Calculated properties

1. Bi₂Ge₃O₉ [P6₃/m, No. 176], Ga_Ge, substituted fraction x = 1/6: GGA-PBEsol theoretical largest energy gap near the Fermi level 2.920 eV, theoretical electronic gap between occupied and empty levels 0.000 eV
2. CoV₈ (110) surface [I4/mmm, No. 139], film 18.5 angstroms in thickness: r²SCAN electron work function 4.92 eV
3. CoFe₂MnNi₂ [P4mm, No. 99]: GGA-PBEsol V/N 10.5 Å3/atom
4. Au₅Pd₄, slab cut parallel to the (001) plane, ~12 Å thick ({100} of the parent cubic lattice), outermost Au replaced by Cu: GGA-PBEsol density of states within about 0.2 eV of the Fermi energy 0.694 states/eV per atom